double perovskite SFRO (I4/m), neutral O vacancy / r2SCAN / net moment change per monovacancy (ΔM_vac) -2 μB
ScSiS3 (P-31m), neutral S vacancy / r2SCAN / net moment change per monovacancy (ΔM_vac) 0.00 μB
N2WY (Pnma), neutral W vacancy / r2SCAN+rVV10 / net moment change per monovacancy (ΔM_vac) 0.00 μB
K5O4Sc (Pmmn), neutral O vacancy / r2SCAN / net moment change per monovacancy (ΔM_vac) 0.00 μB
clinopyroxene calcium magnesium metasilicate, neutral Si vacancy / r2SCAN / net moment change per monovacancy (ΔM_vac) 2 μB
Sr3GeO5 (I4cm), neutral O vacancy / r2SCAN / net moment change per monovacancy (ΔM_vac) 0.00 μB
GaAlN2 (P3m1), neutral Al vacancy / r2SCAN+rVV10 / net moment change per monovacancy (ΔM_vac) 3 μB
Ag2Al3Sr (P6/mmm), neutral Al vacancy / r2SCAN / net moment change per monovacancy (ΔM_vac) 0.00 μB
Fe5GePt6 (Immm), neutral Fe vacancy / r2SCAN / net moment change per monovacancy (ΔM_vac) -2.85 μB
Al3C6Hf4 (P63/mmc), neutral C vacancy / r2SCAN / net moment change per monovacancy (ΔM_vac) 0.00 μB
InN3Sc4 (P63/mmc), neutral N vacancy / r2SCAN / net moment change per monovacancy (ΔM_vac) 0.00 μB
Be4CdTe5 (I-4), neutral Cd vacancy / r2SCAN+rVV10 / net moment change per monovacancy (ΔM_vac) 0.00 μB
Bi2S5Sr2 (Pnma), neutral S vacancy / r2SCAN / net moment change per monovacancy (ΔM_vac) 0.00 μB
Cu2KS3 (Cmcm), neutral Cu vacancy / r2SCAN / net moment change per monovacancy (ΔM_vac) 0.00 μB
AuBaGa (P63/mmc), neutral Ga vacancy / r2SCAN / net moment change per monovacancy (ΔM_vac) 0.58 μB
O10Sn4Ti (P42/mnm), neutral O vacancy / r2SCAN / net moment change per monovacancy (ΔM_vac) 0.00 μB